Computed values

crystal & system & theory & isotropic ¹³C hyperfine coupling a [MHz] & axial ¹³C hyperfine coupling b (A∥ = a + 2b) [MHz] & net spin on the atom (in its Voronoi cell) [electrons] & net s spin on the atom (in its PAW sphere) [electrons] & net p spin on the atom (in its PAW sphere) [electrons] \\
\hline
4H-SiC & Cl substituting for C paired with vanadium substituting for Si, 4H polytype, charge 0, spin 1, on the quasi-cubic site of C and the quasi-cubic site of Si, about Cs symmetry, nucleus: C with 4 Si at 1.87 to 1.89 Å, 4.04 Å from the atom with the most spin, mean of 4 alike & HSE06 & 2.94 & 0.48 & 0.006 & 0.001 & 0.003 \\